B1 cerium nitride by GGA-PBE -> density 7.93 g/cm³, energy above competing phases -288 meV/atom, cohesive energy 6.29 eV/atom, states at Fermi level 1.24 per eV per atom [observed: density 7.89 g/cm³ (cubic, 298 K), cohesive energy 293 kcal/mol (six-coordinate structure)]
IrSi2 in C2/m, monoclinic by r²SCAN -> net magnetic moment 0.00 μB per atom
crystal of CuI grown at anion share 1 and a temperature of 350 °C, with zinc doping of 10^15.1 per cm³ by HSE (33% exact exchange) defect energies in mass action -> log10 of the holes per cm³ 20.75
Cl4ErFNa2 in Immm, orthorhombic by r²SCAN -> formation energy -2.62 eV per atom
MnCu5Be2 in P4/mmm by r²SCAN -> largest atomic moment 3.94 μB, magnetisation 0.00 T, size of the spin polarisation at Fermi level 0.0 %, lead of parallel spins over the best other order -60 meV per magnetic atom
1-micrometre layer of In4AsP3 containing 1 × 10¹⁵ dopant atoms per cubic centimetre by GGA-PBEsol -> energy above the binaries 4.5 meV per atom
LaPRu2 in Cmcm, orthorhombic by r²SCAN (remark: the magnetic order is undecided) -> net magnetic moment 0.00 μB per atom
MoC on the HfO2/SiO2 bilayer dielectric (2.2 nm/1 nm) with 4 hafnium atom(s) at the contact plane and 2 yttrium atom(s) at the cap plane by GGA-PBE -> work of separation 5.56 J/m²